HSE06-D3(BJ)//r2SCAN+rVV10 with a ωB97M-V cluster correction predicts that the reaction NH3(g) → NH2* + H* (dissociative adsorption) at the two atoms of one dimer (bare Ge and bare Ge) on otherwise H-covered Ge(001)-2×1 (2.56 nm² cell) (remark: r2SCAN+rVV10 missed its lab check on barriers) has an E_a from the adsorbed state of 1.45 eV, an energy of the transition state above the separated reactants of 0.28 eV and an activation energy of the reverse reaction of 1.48 eV.
r2SCAN+rVV10 predicts that the reaction Sn (second layer) + Si (top layer) → Sn (top layer) + Si (second layer) (direct exchange between the top two layers; the two bonded atoms swap places directly, with no adatom or vacancy to help) on Cl/Si(001)-(2×1) with ε∥ = +3.0% (in-plane supercell area 2.51 nm²) (remark: not checked against measurements) has an activation energy barrier (E_a) of 3.35 eV and an activation energy of the reverse reaction of 3.25 eV.
r2SCAN+rVV10 predicts that the reaction H* + H* → H2(g) (recombinative desorption) at two neighbouring atoms of a step's edge (Si-H and Si-H) on stepped H-terminated 4H-SiC(000-1) surface with bilayer-high steps (in-plane supercell area 2.62 nm²) (remark: this method missed its lab check on barriers; a spin crossing wasn't calculated) has an activation energy barrier (E_a) of 3.14 eV, a reverse barrier from the adsorbed products of 0.05 eV and an E_a,overall incl. desorption (largest energy increase from any state to a later one) of 3.14 eV.
rev-vdW-DF2//r2SCAN+rVV10 predicts that the etch step H2O2(g) → H2O (near the surface, with no covalent bond to it) + O (on the site's own Si and its neighbour Si), with the surface's Si-Si (the named bond) parted (the first reaction of H2O2 near the Si-Si dimer bond of (*O)(*Si)(*SiH)SiH; O inserted in one of its back bonds) on Si(100)-(2×1) slab fully H-capped at the dimers, one H per dimer atom (1.18 nm² slab cell) (remark: r2SCAN+rVV10 missed its lab check on barriers; another bond may react more easily) has an E_a from the adsorbed state of 0.37 eV, a ΔE_TS (relative to the separated reactants) of 0.07 eV, an activation energy of the reverse reaction of 5.54 eV and an overall barrier (largest rise from any state to a later one) of 0.37 eV.
HSE06-D3(BJ)//r2SCAN+rVV10 gives the reaction NH2* + aniline → NHPh* + NH3 (surface group's replacement) on GaN(10-10) fully covered by NH2 on the top Ga sites and H on the top N sites, one per site (in-plane supercell area 0.99 nm²) (remark: not checked against measurements) an E_a from the adsorbed state of 1.52 eV, an energy of the transition state above the separated reactants of 0.74 eV, a reverse barrier from the adsorbed products of 1.50 eV and an E_a,overall incl. desorption (largest energy increase from any state to a later one) of 1.52 eV.
RPBE//r2SCAN+rVV10 predicts that the reaction Si2H6(g) → Si2H5* + H* (dissociative adsorption) at the two atoms of one dimer (bare Si and bare Si) on clean, fully strained Si0.5Ge0.5(001)-2×1, lattice-matched in plane to Si (strain −2.0%) (in-plane supercell area 2.36 nm²) (remark: r2SCAN+rVV10 missed its lab check on barriers; one random arrangement of the alloy) has an E_a from the adsorbed state of 0.29 eV, an energy of the transition state above the separated reactants of 0.39 eV, an activation energy of the reverse reaction of 1.89 eV and an overall energy barrier (largest rise from any state to a later one) of 0.39 eV.
ωB97M-V//r2SCAN+rVV10 with a CCSD(T) cluster correction predicts that the reaction O-H* + SiH4 → O-SiH3* + H2 (first ligand exchange) on α-cristobalite SiO2(101) surface with a single-silanol density of 4.9 nm⁻² (in-plane supercell area 1.63 nm²) (remark: r2SCAN+rVV10 missed its lab check on barriers) has an E_a from the adsorbed state of 1.83 eV, an energy of the transition state above the separated reactants of 1.59 eV, a reverse barrier from the adsorbed products of 2.57 eV and an E_a,overall incl. desorption (largest energy increase from any state to a later one) of 1.83 eV.
rev-vdW-DF2//r2SCAN+rVV10 predicts that the ligand transfer F* + CCl4 → Cl* + CFCl3, which hands Cl to a top Ga atom (originally bonded to 3 F and 2 O) on fluorinated β-Ga2O3 (010) surface with an F coverage of 11.6 nm⁻² (1.37 nm² slab cell) (remark: r2SCAN+rVV10 missed its lab check on barriers; the saddle may be that of another motion; the surface is metastable, as it has a lower form) has an E_a from the adsorbed state of 0.41 eV, a ΔE_TS (relative to the separated reactants) of -0.06 eV and a reverse barrier from the adsorbed products of 0.36 eV.
optB88-vdW//r2SCAN+rVV10 gives the reaction Hf(MeCp)2Me2 → HfC13H15* + H* + H* + CH3* (in which further bonds part too; Hf(MeCp)2Me2 = dimethylbis(methylcyclopentadienyl)hafnium) on clean W(110) surface (in-plane cell area 1.13 nm²) (remark: r2SCAN+rVV10 missed its lab check on barriers; a higher saddle may lie on the way; crowded by its periodic images; other bonds change too; the adsorbed molecule has a nearly broken bond) an activation barrier relative to the adsorbed state of 0.24 eV.
ωB97M-V//r2SCAN+rVV10 gives the reaction O-H* + AlMe2(OiPr) → O-AlMe2* + iPrOH (AlMe2(OiPr) = isopropoxodimethylaluminium) on amorphous Al2O3 with 7.2 OH per nm² (1.11 nm² cell) (remark: r2SCAN+rVV10 missed its lab check on barriers; an unconfirmed saddle; includes a surface proton's move; one patch of a glass that a learned potential made; the slab has a lower form) an activation barrier relative to the adsorbed state of 0.41 eV.
ωB97M-V//r2SCAN+rVV10 gives the reaction N-H* + MgCp2 → N-Mg(C5H5)* + CpH (first ligand exchange) on AlN(10-10) fully covered by NH2 on the top Al sites and H on the top N sites, one per site (in-plane supercell area 0.93 nm²) (remark: r2SCAN+rVV10 missed its lab check on barriers; a higher saddle may lie on the way) an E_a from the adsorbed state of 1.14 eV, an energy of the transition state above the separated reactants of -0.04 eV, a reverse barrier from the adsorbed products of 0.34 eV and an E_a,overall incl. desorption (largest energy increase from any state to a later one) of 1.29 eV.
r2SCAN+rVV10 gives the reaction N-SiH2(NEt2)* + N → N-SiH(NEt2)* + NH (hydrogen abstraction by a radical; following N-H* + SiH2(NEt2)2 → N-SiH2(NEt2)* + HNEt2; the grafted Si is bonded to one NH of the surface) on (0001)-oriented beta-Si3N4 with surface concentrations of 6.0 NH2/nm2 and 6.0 NH/nm2 (A_cell = 1.50 nm²) (remark: not checked against measurements) an activation energy E_a measured from the adsorbed state of 0.29 eV, a ΔE_TS (vs. separated reactants) of 0.18 eV, a reverse barrier from the adsorbed products of 0.24 eV and an overall ΔE‡ including the desorption step (greatest rise from any state to any that follows it) of 0.42 eV.
rev-vdW-DF2//r2SCAN+rVV10 gives the reaction Ru(EtCp)* + H2 → RuH* + EtCpH on a-Ta2O5 (4.7 OH/nm²) after the reaction O-H* + Ru(EtCp)2 → O-Ru(EtCp)* + EtCpH (in-plane cell area 1.27 nm²) (remark: not checked against measurements; a lower path may exist; one patch of a glass that a learned potential made; the adsorbed molecule has a nearly broken bond; the saddle covers only part of the step; the slab has a lower form) an activation barrier relative to the adsorbed state of 1.28 eV.
HSE06-D3(BJ)//r2SCAN+rVV10 gives the reaction aniline → aniline* (which only swaps a proton with the surface) on amorphous HfO2 with 6.7 OH per 100 Å² of surface (in-plane cell area 1.19 nm²) (remark: r2SCAN+rVV10 missed its lab check on barriers; one patch of a glass that a learned potential made; the saddle may be that of another motion; the step only swaps a proton, and leaves the molecule whole) an activation barrier relative to the adsorbed state of 1.15 eV and a saddle-point energy relative to the isolated reactants of -0.38 eV.
HSE06-D3(BJ)//r2SCAN+rVV10 predicts that the reaction Hf(NMe2)3* → Hf(NMe2)2* + NMe2* (further dissociation; following Hf(NMe2)4 → Hf(NMe2)3* + NMe2*; the grafted Hf is bonded to three O of the surface) on bare anatase TiO2(101) (1.16 nm² cell) (remark: not checked against measurements) has an activation energy barrier (E_a) of 2.60 eV, an activation energy of the reverse reaction of 1.12 eV and an overall energy barrier (largest rise from any state to a later one) of 2.60 eV.
RPBE//r2SCAN+rVV10 gives the reaction Pt(MeCp)Me3 → C9H15Pt* + H* (dissociative adsorption) on Ru(0001) clean surface (in-plane supercell area 1.01 nm²) (remark: r2SCAN+rVV10 missed its lab check on barriers) an E_a from the adsorbed state of 0.26 eV, an energy of the transition state above the separated reactants of 0.88 eV, an activation energy of the reverse reaction of 0.69 eV and an overall energy barrier (largest rise from any state to a later one) of 0.88 eV.